{"compound": "3C-SiC", "space_group": "F4̄3m", "system": "Te_C, q = +1, 1 unpaired spin, defect density 1e20 cm⁻³, RTA at 300 K without phonon-carrier scattering", "method": "PBEsol (partly with r2SCAN force constants) + T-matrix and Boltzmann transport", "remark": "the same calculation in r2SCAN missed its lab check on dopants that give free carriers; the defect's scattering is probably a little low; leaves out scattering by the defect's spin or reorientation; may not be converged in the phonon mesh", "upper cutoff frequency for 50% of the cumulative phonon thermal conductivity [THz]": 3.3, "phonon mean free path Λ corresponding to a normalized cumulative thermal conductivity of 50% [nm]": 180}